DFT results

tetragonal ZnRh₃Hf₄ (I4/mmm, #139) by r2SCAN => interband ε2 (0.5 eV) 75, interband ε2 (0.75 eV) 51, interband ε2 (1 eV) 46, interband ε2 (1.25 eV) 31, interband ε2 (1.5 eV) 21, interband ε2 (2 eV) 12
Sr4Au5Zn2 (P2/m) by r2SCAN => states at the Fermi level per eV per atom of its element (Sr 4d) 0.50, states at the Fermi level per eV per atom of its element (Au 5d) 0.044, states at the Fermi level per eV per atom of its element (Zn 3d) 0.006
triclinic Sb₂O₈STe (P-1, #2) by r2SCAN => mean Bader basin volume (Sb) 20.5 Å³, mean Bader basin volume (Te) 16.8 Å³, mean Bader basin volume (S) 3.6 Å³, mean Bader basin volume (O) 15.2 Å³
La2Cu4AgGe3 (P-4m2) by r2SCAN => interband ε2 (3 eV) 12, interband ε2 (5 eV) 7.6